Simulation summary

Si(111) with all top-layer Si atoms singly H-terminated, reaction Si-H* + BCl3 → Si-BCl2* + HCl (ligand exchange on a hydrogen-ended surface), in-plane supercell area of 1.15 nm² by r2SCAN+rVV10 → newly formed B–Si bond distance in the final state 2.02 Å